Computed values

GGA-PBEsol run on clean Si(001)-2×1, band of the symmetric Si-Cl stretch of Cl bonded to Si (one mode per cell) at the reacting site after the step SiH2Cl2(g) → SiHCl2* + H* (at the two atoms of one dimer (bare Si and bare Ge)), 2.4 nm² cell (remark: the product may have lower forms) finished: mean length of the bonds involved in the stretch = 2.056 Å
r2SCAN+rVV10 run on clean Si0.75Ge0.25(001)-2×1, band of the Si-H stretch of SiH bonded to Ge and two Si (one mode per cell) at the reacting site after the step Si2H6(g) → Si2H5* + H* (at the two atoms of one dimer (bare Si and bare Si)), 2.4 nm² cell (remark: the product may have lower forms) finished: mean length of the bonds involved in the stretch = 1.494 Å, Cartesian interatomic force constant along the bond = 16.0 eV/Å²